When a Pca2_1 Hf₀.₅Zr₀.₅O₂ (011) slab in vacuum (12 cation layers) (3 H₂O adsorbed per side and 1 H⁺ moved to the negative side from the positive side for every 37 Å², alternately stacked Hf and Zr planes, polar direction parallel to c) is calculated with one-shot HSE06 on r²SCAN+rVV10 orbitals and geometries (remark: not checked against measurements; the bare film is only metastable; some molecules are loosely bound and turn easily; sensitive to the arrangement of H), the change in ionisation energy from the bare film (from the bulk band edge, mean of both faces) is -0.19 eV.